DFT results

HSE06 on r²SCAN geometries gives the Frank partial of interstitial type in BP [F-43m] (Burgers vector 1/3⟨111⟩, line along ⟨110⟩, fault plane (111), core structure: 5/7 ring, with every atom fourfold, dipole array with cores 16 Å apart) (remark: the same calculation in r2SCAN missed its lab check; the cell has little or no gap, so it may not be converged; an electronic state is unsure) a core energy above that of the lowest structure in r2SCAN (mean of the B and P cores) of 0.034 eV/Å.

r2SCAN predicts that the Shockley partial of 90° character in cubic As1 B1 [F-43m, cubic] (Burgers vector 1/6⟨112⟩, line along ⟨110⟩, glide plane (111), core structure: glide set, with the single-period reconstruction, dipole array with cores 16 Å apart) (remark: this method missed its lab check; the cell has little or no gap, so it may not be converged) has a core energy above that of the lowest structure in r2SCAN (mean of the As and B cores) of 0.045 eV/Å.

dielectric-dependent r²SCAN hybrid on r²SCAN geometries predicts that the perfect dislocation of pure screw character in cubic Ga1 Sb1 [F-43m, cubic] (Burgers vector 1/2⟨110⟩, line along ⟨110⟩, core structure: glide set, reconstructed with a double period, dipole array with cores 21 Å apart) (remark: the same calculation in r2SCAN missed its lab check; the lowest core is split in two, so its energy depends on the cell) has a core energy above that of the lowest structure in r2SCAN of 0.045 eV/Å.

r2SCAN predicts that the vacancy-type Frank partial dislocation in cubic C [Fd-3m, cubic] (Burgers vector 1/3⟨111⟩, line along ⟨110⟩, fault plane (111), core structure: 5/7 ring, with every atom fourfold, dipole array with cores 11 Å apart) (remark: this method missed its lab check; the structures' cores lie at unlike spacings) has a core energy above that of the lowest structure in r2SCAN of 0.264 eV/Å.